According to RPBE, a defect pair of zinc at a substitutional site and a single vacancy in hcp Co (P6_3/mmc, #194) (in the lowest-energy configuration along its migration path) has a site-projected magnetic moment at the solute, μ_solute of -0.1 Bohr magnetons and a defect-induced change in total magnetic moment of -3.4 Bohr magnetons.
At the PBEsol level, phosphorus at a substitutional site in Ni shows a site-projected magnetic moment at the solute, μ_solute of 0.0 Bohr magnetons and a defect-induced change in total magnetic moment of -2.7 Bohr magnetons.
At the RPBE level, iron at a substitutional site in Mo shows a site-projected magnetic moment at the solute, μ_solute of 2.5 Bohr magnetons and a defect-induced change in total magnetic moment of 2.9 Bohr magnetons.
According to PBEsol, Zr on Fe's site in bcc Fe (Im-3m) has a site-projected magnetic moment at the solute, μ_solute of -0.3 Bohr magnetons and a defect-induced change in total magnetic moment of -3.6 Bohr magnetons.
According to PBEsol, vanadium at a substitutional site in α-Ti (P6_3/mmc, #194) has a site-projected magnetic moment at the solute, μ_solute of 0.0 Bohr magnetons and a defect-induced change in total magnetic moment of 0.0 Bohr magnetons.
At the RPBE level, iron at a substitutional site in Au shows a site-projected magnetic moment at the solute, μ_solute of 3.2 Bohr magnetons and a defect-induced change in total magnetic moment of 3.1 Bohr magnetons.
According to PBEsol, a defect pair of manganese at a substitutional site and a single vacancy in Al (in the lowest-energy configuration along its migration path) has a site-projected magnetic moment at the solute, μ_solute of 2.0 Bohr magnetons and a defect-induced change in total magnetic moment of 2.0 Bohr magnetons.